First-principles data

We ran mBEEF on neutral interstitial tellurium in tetragonal Pb4Se3Te (I4/mmm, no. 139) (32-atom host supercell, chemical potentials taken from the elemental phases) (remark: doubtful: it includes the strain energy of another functional's geometry) and found that its formation enthalpy is 2.0 eV.
We ran PBEsol+D3(BJ) on a neutral Ga vacancy (site 1 of 2) in In2GaP3 (R3) (24-atom cell, from the pure elements) (remark: doubtful: it includes the strain energy of another functional's geometry) and found that its formation enthalpy is 4.6 eV.
We ran r2SCAN+SOC on neutral interstitial boron in hexagonal B6HfSc2 (P6/mmm, no. 191) (27-atom host supercell, chemical potentials taken from the elemental phases) (remark: doubtful: it includes the strain energy of another functional's geometry) and found that its formation enthalpy is 4.2 eV.
When a neutral arsenic-on-phosphorus antisite (site 3 of 3) in triclinic Al7As4P3 (P1, no. 1) (28-atom host supercell, chemical potentials taken from the elemental phases) is calculated with AM05 (remark: doubtful: it includes the strain energy of another functional's geometry), the formation enthalpy is 0.3 eV.
We ran r2SCAN+SOC on a neutral scandium vacancy in tetragonal ScZn2Zr (P4/mmm, no. 123) (32-atom host supercell, chemical potentials taken from the elemental phases) (remark: doubtful: it includes the strain energy of another functional's geometry) and found that its formation enthalpy is 2.4 eV.
When a neutral silver-on-lanthanum antisite in tetragonal Ag3Al4InLa2 (P-4m2, no. 115) (30-atom host supercell, chemical potentials taken from the elemental phases) is calculated with r2SCAN+rVV10+SOC (remark: doubtful: it includes the strain energy of another functional's geometry), the formation enthalpy is 3.8 eV.
When neutral interstitial silver in tetragonal Ag2CaSr2 (P4/mbm, no. 127) (30-atom host supercell, chemical potentials taken from the elemental phases) is calculated with PBEsol, the formation enthalpy is 0.6 eV.
When a neutral Pt vacancy in Mg3Pt2Au (P4/mmm) (54-atom cell, from the pure elements) is calculated with HSE06 (remark: doubtful: it includes the strain energy of another functional's geometry), the formation enthalpy is 2.1 eV.
When a neutral palladium-on-copper antisite in orthorhombic CuF5PdRb (Imma, no. 74) (32-atom host supercell, chemical potentials taken from the elemental phases) is calculated with LDA (remark: doubtful: it includes the strain energy of another functional's geometry), the formation enthalpy is 1.4 eV.
When a neutral cadmium vacancy in tetragonal CdFe2O4 (cadmium ferrite) (I41/amd, no. 141) (28-atom host supercell, chemical potentials taken from the elemental phases) is calculated with MS1, the formation enthalpy is 3.4 eV.
When a neutral fluorine vacancy (site 1 of 3) in orthorhombic AgF5Mg2 (Cmcm, no. 63) (48-atom host supercell, chemical potentials taken from the elemental phases) is calculated with SevenNet-l3i5 (machine-learned potential), the formation enthalpy is 4.5 eV.
We ran r2SCAN on a neutral Co vacancy (next to 1 Pd and 6 Te) in Co2PdNiTe6 (R3) (30-atom cell, from the pure elements) (remark: doubtful: it relaxed to a cell whose proportions differ from the given one's by over 8%) and found that its formation enthalpy is 0.2 eV.